Simulation summary

hybrid DFT (HSE06) predicts that CaSi2B2O8 (P-1) has a calculated energy gap of 8.03 eV.
r2SCAN+rVV10 predicts that Ga2SeO5 (Immm) has a net magnetization of 0.00 μB per atom.
hybrid DFT (HSE06) gives TiRuO<sub>4</sub> (I4<sub>1</sub>md, tetragonal) an average altermagnetic splitting ⟨ΔE⟩ from HSE06 of 0.186 eV.
DFT (r2SCAN) predicts that Zn<sub>3</sub>Fe<sub>2</sub>GeS<sub>8</sub> (Pc, monoclinic) has a ΔH<sub>f</sub> of -0.66 eV/atom.
In experiments on AgF2 (orthorhombic, Pbca), the density is 5.942 g/cm³. DFT (r2SCAN) predicts that silver(II) fluoride (AgF<sub>2</sub>) (Cmce, orthorhombic) has a density of 5.79 g/cm^3, a formation energy ΔE<sub>cp</sub> relative to the most competing phases of -63 meV atom⁻¹ and an E<sub>coh</sub> per atom of 2.87 eV/atom.
diffusion Monte Carlo on cohesion (with LDA's fixed nodes, against r2SCAN+rVV10) predicts that chalcopyrite BeSiAs<sub>2</sub> has a cohesive energy correction ΔE<sub>coh</sub> from diffusion quantum Monte Carlo of -0.22 eV/atom.
r2SCAN+rVV10 gives ScAlSiO<sub>5</sub> (P-1, triclinic) a density of 3.62 g/cm^3, a formation energy ΔE<sub>cp</sub> relative to the most competing phases of 48 meV atom⁻¹ and an E<sub>coh</sub> per atom of 6.78 eV/atom.
DFT (r2SCAN) gives ScMg<sub>2</sub>Si<sub>2</sub> (P4/mbm, tetragonal) a ΔH<sub>f</sub> of -0.21 eV/atom.
DFT (r2SCAN) predicts that AlGe<sub>3</sub>MoN<sub>5</sub> (P6<sub>3</sub>mc, hexagonal) has a ΔH<sub>f</sub> of -0.38 eV/atom.
hybrid DFT (HSE06) gives NaSrRuTcO<sub>6</sub> (R3, rhombohedral) a calculated smallest valence-to-conduction band separation at the same k-point of 1.29 eV.
hybrid DFT (HSE06) predicts that Ba6AuScHf2Ti2O18 (I4/mmm) has a calculated energy gap of 2.52 eV.
r2SCAN+rVV10 predicts that GeSiN2S (C2) has a calculated smallest valence-to-conduction band separation at the same k-point of 2.13 eV.
r2SCAN+rVV10 gives CuCoIn<sub>2</sub>Se<sub>5</sub> (P-3, trigonal) (remark: the magnetic order is undecided) a net magnetization of 0.01 μB per atom.
DFT (r2SCAN) gives Hf<sub>3</sub>Co<sub>4</sub>Pd<sub>2</sub>In<sub>3</sub>(100) surface (I4/mmm, tetragonal) a surface energy per unit area of 1.83 J/m².
r2SCAN+rVV10 predicts that Pb5SnO8 (P2/m) has a ΔH<sub>f</sub> of -1.35 eV/atom.
DD-r2SCANH with spin-orbit coupling gives triclinic AuCu3Cs4Te14Se2 (P1) a calculated energy gap of 1.01 eV.